Computed values

(10-11) B9MgN surface (R-3m), 3 B termination above B, from the bulk band edges / hybrid DFT (HSE06) / CBM depth below vacuum: 3.09 eV